Computed values

MACE-MPA-0 (machine-learned potential) run on MgScNi (P-62m), (10-10) surface, 12.1 Å film finished: surface energy per unit area = 1.12 J m⁻²